DFT results

At the PET-OMAD-S (machine-learned potential) level, the (100) surface of CaAuIn in Pnma (3.6 Å film) shows a surface energy σ of 0.76 J/m².
According to r²SCAN, the (0001) face of TiMo4 in R-3m (13.6 Å thick) has a surface energy σ of 2.97 J/m².
At the Stillinger-Weber (force field) level, the (100) surface of Cd2Hg2ZnS5 in I-4m2 (8.1 Å film) shows a surface energy σ of 0.85 J/m².
At the HSE level, the (101) surface of TaNb4Ga3 in I4/mcm (9.1 Å film) (remark: doubtful: it includes the strain energy of another functional's geometry) shows a surface energy σ of 2.33 J/m².
According to PET-OMat-S (machine-learned potential), the (100) face of LaIrRhSnP in P4/nmm (4.1 Å thick) has a surface energy σ of 0.90 J/m².
According to GGA-PBEsol, the (100) face of Ba2ThS6 in P4_2/nmc (8.2 Å thick) has a surface energy σ of 0.52 J/m².
According to r2SCAN+rVV10, the (100) surface of Ca2Ni in Cmcm (8.3 Å film) (remark: doubtful: it includes the strain energy of another functional's geometry) has a surface energy σ of 0.80 J/m².
According to GGA-PBEsol, the (110) face of Ag3CuAl3 in I4mm (4.2 Å thick) has a surface energy σ of 1.07 J/m².
At the GGA-PBEsol level, the (100) surface of CoGaGe in P4/nmm (5.9 Å film) shows a surface energy σ of 1.36 J/m².
At the N12 level, the (001) face of Ru3Rh2CoAl6 in Immm (6.3 Å thick) (remark: doubtful: it includes the strain energy of another functional's geometry) shows a surface energy σ of 2.47 J/m².
At the vdW-DF-C09 level, the (110) face of Ti4MoCo3 in P4/mmm (10.7 Å thick) (remark: doubtful: it includes the strain energy of another functional's geometry) shows a surface energy σ of 2.54 J/m².
At the HISS level, the (001) surface of Pd6Au5Al in Immm (18.7 Å film) (remark: doubtful: it includes the strain energy of another functional's geometry) shows a surface energy σ of 1.11 J/m².
At the HSE level, the (001) face of SrAgVTe3 in P2_1/m (9.4 Å thick) (remark: doubtful: it includes the strain energy of another functional's geometry) shows a surface energy σ of 0.29 J/m².
According to r2SCAN+SOC, the (001) face of CuSn2 in Pnma (11.7 Å thick) has a surface energy σ of 0.41 J/m².
At the DFT-LDA level, the (001) face of YSeO3F in P2_1/c (10.6 Å thick) (remark: doubtful: it includes the strain energy of another functional's geometry) shows a surface energy σ of 0.71 J/m².
At the PET-OMat-S (machine-learned potential) level, the (110) surface of Hf2MnRh in P4/mmm (4.5 Å film) shows a surface energy σ of 1.83 J/m².